Computed values

optB86b-vdW gives RuOCl4 (space group I4) a volume of 23.6 Å³/atom. DFT (PBEsol) gives AcMg2Al2 (space group I4/mmm) a magnetic moment of 0.00 μB/atom. r2SCAN meta-GGA predicts that Pb3Ga4Al6HfO20 (space group C2/m) has a formation energy of -2.60 eV/atom. Boltzmann equation in r2SCAN gives B2O3 (space group Aea2) (temperature: 300) a mean lattice thermal conductivity in r2SCAN at 300 K of 62.6 W/(m K), a lattice thermal conductivity in its worst direction at 300 K by the Boltzmann equation in r2SCAN of 57.13 W/(m K), a ratio of the best direction's lattice thermal conductivity to the worst's at 300 K by the Boltzmann equation in r2SCAN of 1.16, a mean width of the phonons, as a share of their frequency, at 300 K by the Boltzmann equation in r2SCAN of 0.57 % and a share of the lattice thermal conductivity that is tunnelling between modes at 300 K by the Boltzmann equation in r2SCAN of 0.64 %. As measured, B2O3 (amorphous) has a thermal conductivity of 0.52 W/(m K) (298 K, hot-wire). r2SCAN+U gives MgMnGe2O6 (space group R3) a volume of 10.1 Å³/atom. r2SCAN meta-GGA predicts that Co3Pd2O9 (space group P-1) has a formation energy of -0.87 eV/atom. r2SCAN+rVV10 gives tin monophosphide (SnP) (space group Pnnm) a density of 5.39 g/cm³, an energy above competing phases of 91 meV/atom, a cohesive energy of 3.46 eV/atom and a states at Fermi level of 0.19 per eV per atom. Measurements on SnP (GeP type, tetragonal, I4mm) find a density of 5.68 g/cm³ (high-pressure phase quenched to ambient, powder X-ray diffraction). r2SCAN meta-GGA predicts that tangeite (CaCuVO4(OH)) (remark: the magnetic order is undecided) has a largest atomic moment of 0.69 μB, a magnetisation of 0.12 T and a lead of parallel spins over the best other order of 0.0 meV per magnetic atom.